Computed values

Q: What does TASK give for AlFeH6Na (P312, #149) (+1.5% biaxial strain in (0001), no Poisson relaxation)?
A: The electron effective mass m* is 1.17 mₑ.

Q: What does SevenNet-l3i5 (machine-learned potential) give for AgNi2SbTe4 (I-42m) (remark: without LO-TO splitting)?
A: The top zone-centre optical mode is 210 cm⁻¹.